Task: estimate the r²SCAN+rVV10 result for the (011) surface of In2WO4 [P212121].
Answer: surface energy 0.31 J/m²